First-principles data

Formula & Space group & System & Functional & Remark & ¹⁷O hyperfine coupling (A$_{xx}$ + A$_{yy}$ + A$_{zz}$)/3 [MHz] & A$_{dip}$(¹⁷O) (A∥ = A$_{iso}$ + 2A_dip) [MHz] & ¹⁷O C$_{Q}$ [MHz] & net spin within the atom's Voronoi cell [electrons] \\
\hline
monoclinic HfO2 & P21/c & Si on Hf's site next to interstitial Li, charge 0, spin 1/2, about C1 symmetry, nucleus: O with 1 Si at 1.64 Å and 2 Hf at 2.10 to 2.18 Å, 1.64 Å from the atom with the most spin & PBEsol on HSE06 geometries & this charge is never the stable one & -38.5 & -9.21 & -2.59 & 0.055 \\